At the MACE-MPA-0 (machine-learned potential) level, CoRhNi4Si6 (I4/mmm) (remark: doubtful: the cell and its end members may not have kept one structure) shows a mixing enthalpy with respect to P4/mmm CoNi2Si3 and P4/mmm RhNi2Si3 of 14.85 meV atom⁻¹.